Computed values

| Crystal | Case | Method | Remark | Initial-state Zn 1s binding-energy shift (relative to its element's mean in the defect-free film) [eV] | Initial-state Zn 1s binding-energy shift (relative to the same atom without the defect) [eV] |
|---|---|---|---|---|---|
| amorphous mixed oxide of indium, gallium and zinc in the atomic proportions 1:4:1 | Zn atom (bonded to 4 O; 2.85 Å from the defect) at interstitial H (charge -1; as a hydroxyl; nearest metals Ga at 2.5 Å, Ga at 2.7 Å, In at 2.7 Å, In at 2.7 Å and Zn at 2.8 Å) | r2SCAN meta-GGA | not checked against measurements; a learned potential made the glass; metals trap two of the electrons, and in HSE06 such forms are almost never as stable as charge +1; includes a lasting rearrangement of the glass; without the cell's charged background, about 0.2 eV higher per unit of positive charge; with the core hole its sign may differ | 0.21 | 0.09 |
| glassy InGaZnO4 | Zn atom (bonded to 4 O; 2.67 Å from the defect) at interstitial H (charge -1; as H on metal; nearest metals Ga at 1.7 Å, Zn at 1.7 Å, Zn at 2.7 Å, Ga at 3.3 Å and Ga at 3.3 Å) | r2SCAN meta-GGA | not checked against measurements; a learned potential made the glass; usually not the lowest form at this charge; includes a lasting rearrangement of the glass; without the cell's charged background, about 0.2 eV higher per unit of positive charge; with the core hole its sign may differ | 0.31 | -0.06 |
| amorphous Ga-Zn oxide (Ga:Zn = 1:1) | Zn atom (bonded to 3 O and 1 H; to 4 O without the defect; 1.67 Å from the defect) at an O vacancy holding one H (charge +1; as H on metal; the missing O was bonded to 1 Ga and 2 Zn; nearest metals Zn at 1.7 Å, Zn at 2.0 Å, Ga at 2.9 Å, Ga at 3.0 Å and Ga at 3.4 Å) | r2SCAN meta-GGA | not checked against measurements; a learned potential made the glass; without the cell's charged background, about 0.2 eV higher per unit of positive charge; with the core hole its sign may differ | 0.86 | 0.80 |
| amorphous indium-zinc oxide (1:5 In:Zn) | Zn atom (neighbours O at 1.92, 1.95 and 2.00 Å; H at 1.63 Å; nearest metal Zn at 2.64 Å; 1.63 Å from the defect) at interstitial H (charge -1; as H on metal; nearest metals Zn at 1.6 Å, Zn at 1.7 Å, Zn at 2.9 Å, Zn at 3.2 Å and Zn at 3.2 Å) | r2SCAN meta-GGA | not checked against measurements; a learned potential made the glass; usually not the lowest form at this charge; includes a lasting rearrangement of the glass; without the cell's charged background, about 0.2 eV higher per unit of positive charge; with the core hole its sign may differ | 0.27 | 0.12 |
| amorphous indium-zinc oxide (5:1 In:Zn) | Zn atom (bonded to 3 O; to 4 O without the defect; 1.61 Å from the defect) at an O vacancy with one H 2.3 Å away (charge -1; as H on metal; the missing O was bonded to 1 In and 2 Zn; the metals nearest to the vacant site are Zn at 1.5 Å, Zn at 1.6 Å, In at 1.8 Å, In at 3.0 Å and In at 3.7 Å) | r2SCAN meta-GGA | not checked against measurements; a learned potential made the glass; it may ionize in a larger cell; metals trap two of the electrons, and in HSE06 such forms are almost never as stable as charge +1; without the cell's charged background, about 0.2 eV higher per unit of positive charge; with the core hole its sign may differ | 0.68 | 1.11 |
| amorphous In-Ga-Zn oxide (In:Ga:Zn = 10:1:1) | Zn atom (bonded to 5 O; 2.63 Å from the defect) at an O vacancy holding one H (charge -1; as H on metal; the missing O was bonded to 4 In; nearest metals In at 2.0 Å, In at 2.4 Å, Zn at 2.6 Å, In at 2.8 Å and In at 2.8 Å) | r2SCAN meta-GGA | not checked against measurements; a learned potential made the glass; it may ionize in a larger cell; metals trap two of the electrons, and in HSE06 such forms are almost never as stable as charge +1; includes a lasting rearrangement of the glass; without the cell's charged background, about 0.2 eV higher per unit of positive charge; with the core hole its sign may differ | 0.11 | 0.12 |
| amorphous gallium-zinc oxide (1:2 Ga:Zn) | Zn atom (bonded to 3 O; to 4 O without the defect; 2.52 Å from the defect) at an O vacancy holding one H (charge +1; as H on metal; the missing O was bonded to 1 Ga and 3 Zn; nearest metals Ga at 1.9 Å, Zn at 2.0 Å, Zn at 2.5 Å, Zn at 2.6 Å and Zn at 3.5 Å) | r2SCAN meta-GGA | not checked against measurements; a learned potential made the glass; without the cell's charged background, about 0.2 eV higher per unit of positive charge; with the core hole its sign may differ | 0.64 | 0.31 |
| amorphous gallium-zinc oxide (1:5 Ga:Zn) | Zn atom (bonded to 4 O; 3.77 Å from the defect) at interstitial H (charge -1; as H on metal; nearest metals Zn at 1.6 Å, Zn at 1.8 Å, Zn at 3.0 Å, Zn at 3.0 Å and Zn at 3.2 Å) | r2SCAN meta-GGA | not checked against measurements; a learned potential made the glass; usually not the lowest form at this charge; without the cell's charged background, about 0.2 eV higher per unit of positive charge; with the core hole its sign may differ | -0.26 | 0.16 |
| amorphous mixed oxide of indium, gallium and zinc in the atomic proportions 1:3:6 | Zn atom (bonded to 4 O; 2.69 Å from the defect) at interstitial H (charge -1; as a hydroxyl; nearest metals Zn at 2.4 Å, In at 2.6 Å, Ga at 2.6 Å, Ga at 2.6 Å and Zn at 2.7 Å) | r2SCAN meta-GGA | not checked against measurements; a learned potential made the glass; metals trap two of the electrons, and in HSE06 such forms are almost never as stable as charge +1; without the cell's charged background, about 0.2 eV higher per unit of positive charge; with the core hole its sign may differ | 0.24 | 0.01 |
| amorphous mixed oxide of indium, gallium and zinc in the atomic proportions 1:1:2 | Zn atom (bonded to 5 O; 3.17 Å from the defect) at an O vacancy (charge +2; the missing O was bonded to 2 Ga and 1 Zn; nearest metals Zn at 2.6 Å, Ga at 2.9 Å, Ga at 3.0 Å, Zn at 3.1 Å and Zn at 3.2 Å) | r2SCAN meta-GGA | not checked against measurements; a learned potential made the glass; includes a lasting rearrangement of the glass; without the cell's charged background, about 0.2 eV higher per unit of positive charge; with the core hole its sign may differ | -0.02 | 0.32 |
| amorphous mixed oxide of indium, gallium and zinc in the atomic proportions 2:1:3 | Zn atom (bonded to 4 O; 2.39 Å from the defect) at interstitial H (charge +1; as a hydroxyl; nearest metals Zn at 2.4 Å, Zn at 2.4 Å, In at 2.5 Å, In at 2.6 Å and In at 2.7 Å) | r2SCAN meta-GGA | not checked against measurements; a learned potential made the glass; without the cell's charged background, about 0.2 eV higher per unit of positive charge; with the core hole its sign may differ | 0.32 | 0.03 |
| amorphous indium-zinc oxide (1:2 In:Zn) | Zn atom (neighbours O at 1.91, 1.99 and 2.11 Å; H at 1.63 Å; nearest metal Zn at 2.67 Å; 1.63 Å from the defect) at an O vacancy holding one H (charge +1; as H on metal; the missing O was bonded to 1 In and 3 Zn; nearest metals Zn at 1.9 Å, Zn at 1.9 Å, In at 2.4 Å, Zn at 2.8 Å and In at 3.0 Å) | r2SCAN meta-GGA | not checked against measurements; a learned potential made the glass; includes a lasting rearrangement of the glass; without the cell's charged background, about 0.2 eV higher per unit of positive charge; with the core hole its sign may differ | 0.79 | 0.56 |
| amorphous In-Ga-Zn oxide (In:Ga:Zn = 2:1:2) | Zn atom (bonded to 4 O; 3.51 Å from the defect) at interstitial H (charge -1; as H on metal; nearest metals Zn at 1.7 Å, Zn at 1.8 Å, In at 3.0 Å, Ga at 3.0 Å and In at 3.2 Å) | r2SCAN meta-GGA | not checked against measurements; a learned potential made the glass; usually not the lowest form at this charge; without the cell's charged background, about 0.2 eV higher per unit of positive charge; with the core hole its sign may differ | -0.07 | 0.00 |
| amorphous indium-zinc oxide (2:1 In:Zn) | Zn atom (bonded to 5 O; 3.89 Å from the defect) at interstitial H (charge -1; as H on metal; nearest metals Zn at 1.8 Å, In at 1.9 Å, Zn at 2.3 Å, Zn at 2.9 Å and In at 3.5 Å) | r2SCAN meta-GGA | not checked against measurements; a learned potential made the glass; usually not the lowest form at this charge; without the cell's charged background, about 0.2 eV higher per unit of positive charge; with the core hole its sign may differ | -0.46 | -0.07 |
| amorphous mixed oxide of indium, gallium and zinc in the atomic proportions 3:2:1 | Zn atom (bonded to 4 O; to 5 O without the defect; 2.37 Å from the defect) at interstitial H (charge -1; as a hydroxyl; nearest metals Zn at 2.4 Å, Ga at 2.4 Å, Ga at 2.5 Å, Ga at 2.7 Å and In at 2.9 Å) | r2SCAN meta-GGA | not checked against measurements; a learned potential made the glass; metals trap two of the electrons, and in HSE06 such forms are almost never as stable as charge +1; includes a lasting rearrangement of the glass; without the cell's charged background, about 0.2 eV higher per unit of positive charge; with the core hole its sign may differ | 0.16 | 0.00 |
| amorphous indium-zinc oxide (1:3 In:Zn) | Zn atom (bonded to 4 O; 3.19 Å from the defect) (the higher in shift of 2 such) at interstitial H (charge -1; as a hydroxyl; nearest metals Zn at 2.4 Å, Zn at 2.7 Å, Zn at 2.7 Å, In at 2.8 Å and In at 2.9 Å) | r2SCAN meta-GGA | not checked against measurements; a learned potential made the glass; it may ionize in a larger cell; metals trap two of the electrons, and in HSE06 such forms are almost never as stable as charge +1; includes a lasting rearrangement of the glass; without the cell's charged background, about 0.2 eV higher per unit of positive charge; with the core hole its sign may differ | -0.16 | 0.02 |